[r2SCAN+rVV10] SiO2(101) (α-cristobalite, 4.9 single silanols/nm²), reaction O-SiH2(NEt2)* + NH2 → O-SiH2(NEtCHMe)* + NH3 (hydrogen abstraction by a radical; following O-H* + SiH2(NEt2)2 → O-SiH2(NEt2)* + HNEt2; the grafted Si is bonded to one O of the surface), 1.63 nm² cell: TS bond length of the new N-H bond = 1.44 Å, TS bond length of the scissile C-H bond = 1.22 Å, lower limit of the transition-state imaginary vibrational frequency = 655 cm^-1